Simulation summary

- chd adsorbed on Pt(111), chd: 1,3-cyclohexadiene: rev-vdW-DF2 shortest C–Pt bond length between adsorbate and surface 2.11 Å, maximum C-C bond length within the adsorbate 1.53 Å